Simulation summary

Compound	Symmetry	Case	Functional	Remark	Result
B6Ni12Sr	R-3m, rhombohedral	r²SCAN geometry	LAK	-	ballistic conductance per area (across the (0001) plane) 0.532 ×10¹⁵ S/m²; ballistic conductance per area (across the (10-10) plane) 0.531 ×10¹⁵ S/m²; ballistic conductance per area (across the (11-20) plane) 0.520 ×10¹⁵ S/m²; ballistic conductance per area (across the (10-11) plane) 0.524 ×10¹⁵ S/m²
delta-Ga3Ni5	-	in the setting with a < b	HSE06	not checked against measurements; this method has a lower state, which isn't used	ballistic conductance per area (across the (111) plane) 0.570 ×10¹⁵ S/m²; ballistic conductance per area (mean over all planes) 0.577 ×10¹⁵ S/m²
ScNiGa2	Cmcm	r2SCAN structure, axes a < c < b	r2SCAN	-	ballistic conductance per area (across the (001) plane) 0.391 ×10¹⁵ S/m²; ballistic conductance per area (across the (100) plane) 0.579 ×10¹⁵ S/m²; ballistic conductance per area (across the (010) plane) 0.400 ×10¹⁵ S/m²; ballistic conductance per area (across the (110) plane) 0.563 ×10¹⁵ S/m²; ballistic conductance per area (across the (101) plane) 0.545 ×10¹⁵ S/m²; ballistic conductance per area (across the (011) plane) 0.437 ×10¹⁵ S/m²
Hg2Rb	Imma, orthorhombic	r2SCAN-relaxed structure, a < b < c	r²SCAN + SOC	-	ballistic conductance per area (across the (111) plane) 0.329 ×10¹⁵ S/m²
OTi6	P-31c, trigonal	r²SCAN geometry	LAK	-	ballistic conductance per area (across the (0001) plane) 0.335 ×10¹⁵ S/m²; ballistic conductance per area (across the (10-10) plane) 0.310 ×10¹⁵ S/m²; ballistic conductance per area (across the (11-20) plane) 0.311 ×10¹⁵ S/m²; ballistic conductance per area (across the (10-11) plane) 0.311 ×10¹⁵ S/m²
koutekite (As2Cu5)	-	DFT-r2SCAN optimised structure, c_0 < a_0 < b_0	LAK	-	ballistic conductance per area (across the (111) plane) 0.520 ×10¹⁵ S/m²
C14 CaMg2	-	r²SCAN geometry	PBEsol	-	ballistic conductance per area (across the (0001) plane) 0.490 ×10¹⁵ S/m²; ballistic conductance per area (across the (10-10) plane) 0.457 ×10¹⁵ S/m²; ballistic conductance per area (across the (11-20) plane) 0.478 ×10¹⁵ S/m²; ballistic conductance per area (across the (10-11) plane) 0.485 ×10¹⁵ S/m²
NiAs-type IrSn	-	r²SCAN geometry	r2SCAN	-	ballistic conductance per area (across the (0001) plane) 0.608 ×10¹⁵ S/m²; ballistic conductance per area (across the (10-10) plane) 0.730 ×10¹⁵ S/m²; ballistic conductance per area (across the (11-20) plane) 0.717 ×10¹⁵ S/m²; ballistic conductance per area (across the (10-11) plane) 0.686 ×10¹⁵ S/m²
LaRh3Si2	P6/mmm	-	RPBE	not checked against measurements; the lattice has imaginary phonons at 295 K in one or more functionals	ballistic conductance per area (across the (0001) plane) 0.672 ×10¹⁵ S/m²; ballistic conductance per area (across the (10-10) plane) 0.233 ×10¹⁵ S/m²; ballistic conductance per area (across the (11-20) plane) 0.235 ×10¹⁵ S/m²; ballistic conductance per area (across the (10-11) plane) 0.568 ×10¹⁵ S/m²; ballistic conductance per area (mean over all planes) 0.420 ×10¹⁵ S/m²
Au5Rb	P6/mmm, hexagonal	r²SCAN geometry	LAK	-	ballistic conductance per area (across the (0001) plane) 0.469 ×10¹⁵ S/m²; ballistic conductance per area (across the (10-10) plane) 0.333 ×10¹⁵ S/m²; ballistic conductance per area (across the (11-20) plane) 0.336 ×10¹⁵ S/m²; ballistic conductance per area (across the (10-11) plane) 0.441 ×10¹⁵ S/m²
AuLa	Cmcm, orthorhombic	geometry optimized at the r²SCAN level, axis convention a < c < b	r2SCAN	-	ballistic conductance per area (across the (001) plane) 0.434 ×10¹⁵ S/m²; ballistic conductance per area (across the (100) plane) 0.461 ×10¹⁵ S/m²; ballistic conductance per area (across the (010) plane) 0.437 ×10¹⁵ S/m²; ballistic conductance per area (across the (110) plane) 0.473 ×10¹⁵ S/m²; ballistic conductance per area (across the (101) plane) 0.488 ×10¹⁵ S/m²; ballistic conductance per area (across the (011) plane) 0.432 ×10¹⁵ S/m²
AlAu2Hf3	Fd-3m, cubic	r²SCAN geometry	r²SCAN + SOC	-	ballistic conductance per area (across the (001) plane) 0.213 ×10¹⁵ S/m²; ballistic conductance per area (across the (110) plane) 0.214 ×10¹⁵ S/m²; ballistic conductance per area (across the (111) plane) 0.212 ×10¹⁵ S/m²
CuSb2Y	P4/nmm, tetragonal	r²SCAN geometry	r2SCAN	-	ballistic conductance per area (across the (001) plane) 0.182 ×10¹⁵ S/m²; ballistic conductance per area (across the (100) plane) 0.495 ×10¹⁵ S/m²; ballistic conductance per area (across the (110) plane) 0.438 ×10¹⁵ S/m²; ballistic conductance per area (across the (101) plane) 0.462 ×10¹⁵ S/m²; ballistic conductance per area (across the (111) plane) 0.423 ×10¹⁵ S/m²
1T-tantalum carbosulfide	P-3m1, trigonal	r²SCAN geometry	HSE06	without dispersion, so weakly bound layers or chains may lie too far apart	ballistic conductance per area (across the (0001) plane) 0.0601 ×10¹⁵ S/m²; ballistic conductance per area (across the (10-10) plane) 0.470 ×10¹⁵ S/m²; ballistic conductance per area (across the (11-20) plane) 0.475 ×10¹⁵ S/m²; ballistic conductance per area (across the (10-11) plane) 0.449 ×10¹⁵ S/m²
B2CoTa	Pnma, orthorhombic	at the r2SCAN equilibrium geometry, lattice constants ordered b < a < c	PBEsol	-	ballistic conductance per area (across the (001) plane) 0.281 ×10¹⁵ S/m²; ballistic conductance per area (across the (100) plane) 0.247 ×10¹⁵ S/m²; ballistic conductance per area (across the (010) plane) 0.281 ×10¹⁵ S/m²; ballistic conductance per area (across the (110) plane) 0.284 ×10¹⁵ S/m²; ballistic conductance per area (across the (101) plane) 0.272 ×10¹⁵ S/m²; ballistic conductance per area (across the (011) plane) 0.287 ×10¹⁵ S/m²
NiScSi3	Cmmm, orthorhombic	DFT-r2SCAN optimised structure, c_0 < a_0 < b_0	HSE06	-	ballistic conductance per area (across the (001) plane) 0.467 ×10¹⁵ S/m²; ballistic conductance per area (across the (100) plane) 0.489 ×10¹⁵ S/m²; ballistic conductance per area (across the (010) plane) 0.221 ×10¹⁵ S/m²; ballistic conductance per area (across the (110) plane) 0.482 ×10¹⁵ S/m²; ballistic conductance per area (across the (101) plane) 0.445 ×10¹⁵ S/m²; ballistic conductance per area (across the (011) plane) 0.460 ×10¹⁵ S/m²
NaPd3Si2	Imm2, orthorhombic	DFT-r2SCAN optimised structure, c_0 < a_0 < b_0	PBEsol	-	ballistic conductance per area (across the (001) plane) 0.267 ×10¹⁵ S/m²; ballistic conductance per area (across the (100) plane) 0.231 ×10¹⁵ S/m²; ballistic conductance per area (across the (010) plane) 0.278 ×10¹⁵ S/m²; ballistic conductance per area (across the (110) plane) 0.266 ×10¹⁵ S/m²; ballistic conductance per area (across the (101) plane) 0.269 ×10¹⁵ S/m²; ballistic conductance per area (across the (011) plane) 0.275 ×10¹⁵ S/m²
LiCu2Sn	P63/mmc	r2SCAN structure	PBEsol	-	ballistic conductance per area (across the (0001) plane) 0.588 ×10¹⁵ S/m²; ballistic conductance per area (across the (10-10) plane) 0.544 ×10¹⁵ S/m²; ballistic conductance per area (across the (11-20) plane) 0.544 ×10¹⁵ S/m²; ballistic conductance per area (across the (10-11) plane) 0.561 ×10¹⁵ S/m²
RhSnZr	P-62c, hexagonal	r²SCAN geometry	r2SCAN	-	ballistic conductance per area (across the (0001) plane) 0.363 ×10¹⁵ S/m²; ballistic conductance per area (across the (10-10) plane) 0.111 ×10¹⁵ S/m²; ballistic conductance per area (across the (11-20) plane) 0.114 ×10¹⁵ S/m²; ballistic conductance per area (across the (10-11) plane) 0.249 ×10¹⁵ S/m²
Rb2Sb4Zn5	Cmcm, orthorhombic	at the r2SCAN equilibrium geometry, lattice constants ordered b < a < c	LAK	without dispersion, so weakly bound layers or chains may lie too far apart; its Fermi surface is small, so slight doping could change this greatly; it has a gap, or nearly one, in some functional, so may be no metal	ballistic conductance per area (across the (001) plane) 0.00459 ×10¹⁵ S/m²; ballistic conductance per area (across the (100) plane) 0.00656 ×10¹⁵ S/m²; ballistic conductance per area (across the (010) plane) 0.00406 ×10¹⁵ S/m²; ballistic conductance per area (across the (110) plane) 0.00500 ×10¹⁵ S/m²; ballistic conductance per area (across the (101) plane) 0.00602 ×10¹⁵ S/m²; ballistic conductance per area (across the (011) plane) 0.00426 ×10¹⁵ S/m²
K2Mg5Sn3	I4/mmm	r2SCAN structure	HSE06	-	ballistic conductance per area (across the (001) plane) 0.0271 ×10¹⁵ S/m²; ballistic conductance per area (across the (100) plane) 0.105 ×10¹⁵ S/m²; ballistic conductance per area (across the (110) plane) 0.109 ×10¹⁵ S/m²; ballistic conductance per area (across the (101) plane) 0.103 ×10¹⁵ S/m²; ballistic conductance per area (across the (111) plane) 0.108 ×10¹⁵ S/m²
C2WY	Pnma, orthorhombic	at the r2SCAN equilibrium geometry, lattice constants ordered b < a < c	r2SCAN	-	ballistic conductance per area (across the (111) plane) 0.372 ×10¹⁵ S/m²
MoSiZr	Pnma, orthorhombic	at the r2SCAN equilibrium geometry, lattice constants ordered b < a < c	LAK	-	ballistic conductance per area (across the (111) plane) 0.306 ×10¹⁵ S/m²
Al5Ni2Zr	I4/mmm, tetragonal	-	r²SCAN + SOC	not checked against measurements	ballistic conductance per area (across the (001) plane) 0.299 ×10¹⁵ S/m²; ballistic conductance per area (across the (100) plane) 0.513 ×10¹⁵ S/m²; ballistic conductance per area (across the (110) plane) 0.520 ×10¹⁵ S/m²; ballistic conductance per area (across the (101) plane) 0.500 ×10¹⁵ S/m²; ballistic conductance per area (across the (111) plane) 0.513 ×10¹⁵ S/m²; ballistic conductance per area (mean over all planes) 0.447 ×10¹⁵ S/m²